Formula & Case & Functional & Remark & Quadrupole coupling C_Q of ⁶⁷Zn [MHz] \\
\hline
amorphous InGaZnO$_4$ & Zn atom (bonded to 4 O at 1.93 to 2.10 Å), no defects, quench #4 & r²SCAN with semicore states & such values missed their lab check; a learned potential made the glass & -18.8 \\